Simulation summary

Compound  Symmetry  Functional  Result
NiMnSc6  Fm-3m  r2SCAN meta-GGA  mass density 3.79 g cm⁻³; decomposition energy ΔEd (compound minus competing phases) 207 meV atom⁻¹; atomization energy per atom 3.95 eV atom⁻¹; DOS at EF 0.87 per eV per atom
Sn2ZnCdSb4  Pc  r2SCAN+rVV10  heat of formation -0.05 eV atom⁻¹